DFT (PBE) run on SnO2 (tin(IV) oxide) [Cmmm], (110) biaxial strain, ε∥ = -2.4% finished: a-axis lattice constant = 6.669 Å, lattice parameter b = 6.893 Å, lattice parameter c = 3.165 Å
rev-vdW-DF2 run on ordered NiCl1.5Br0.5 [C2/m] finished: a-axis lattice constant = 12.10 Å, lattice parameter b = 6.994 Å, lattice parameter c = 6.117 Å, crystallographic density Dx = 4.090 g cm⁻³, mean nearest-neighbour distance = 2.408 Å, β (conventional cell) = 107.7 degrees
PBE+D3(BJ) run on Pt3SSe5 [P3m1] finished: a-axis lattice constant = 3.740 Å, lattice parameter c = 14.36 Å
DFT (PBEsol) run on TiHf3NbC5 [Cm] finished: a-axis lattice constant = 5.533 Å, lattice parameter b = 3.194 Å, lattice parameter c = 13.14 Å
DFT (PBE) run on AlCu [R-3m] finished: a-axis lattice constant = 2.783 Å, lattice parameter c = 12.37 Å
DFT (PBEsol) run on ordered Sn0.25Si0.25Ge0.5 [R3m] finished: a-axis lattice constant = 4.121 Å, lattice parameter c = 20.27 Å
r2SCAN meta-GGA run on CsMgCl3 (caesium magnesium chloride) [P6_3/mmc], Br dopant on a Cl site, 1 in every 18 substituted finished: a-axis lattice constant = 7.315 Å, lattice parameter c = 6.182 Å, average bond length at the dopant site (2 nearest neighbors) = 2.665 Å, change in average atomic volume = 1.078 %
DFT (PBEsol) run on cubic aluminium trifluoride finished: a-axis lattice constant = 3.608 Å, crystallographic density Dx = 2.969 g cm⁻³, mean nearest-neighbour distance = 1.804 Å, mean separation ⟨d⟩ between aluminum and its 6 closest neighbors = 1.804 Å [measured: AlF3 (R-3c): density 3.07 g/cm³ (288 to 298 K)]
DFT (PBEsol) run on ordered Cd0.5Zn0.25Hg0.25S0.25Se0.75 [Pm], As dopant on a Se site (next to 1 Cd, 2 Hg and 1 Zn), 1 in every 12 substituted finished: a-axis lattice constant = 6.853 Å, lattice parameter b = 4.124 Å, lattice parameter c = 7.316 Å, average bond length at the dopant site (4 nearest neighbors) = 2.522 Å, change in average atomic volume = -0.341 %
DFT (PBE) run on ordered Hf0.5Zr0.5N [P-1] finished: a-axis lattice constant = 3.230 Å, lattice parameter b = 5.592 Å, lattice parameter c = 5.613 Å
DFT (PBEsol) run on ordered GeSn1.5Si0.5N4 [Pm] finished: a-axis lattice constant = 8.309 Å, lattice parameter b = 3.208 Å, lattice parameter c = 8.350 Å
DFT (PBEsol) run on zinc-blende magnesium telluride finished: a-axis lattice constant = 6.436 Å, crystallographic density Dx = 3.785 g cm⁻³, mean nearest-neighbour distance = 2.787 Å, mean separation ⟨d⟩ between magnesium and its 4 closest neighbors = 2.787 Å [measured: a = 6.42 Å (zincblende); MgTe (β, wurtzite, P63mc): density 3.81 g/cm³]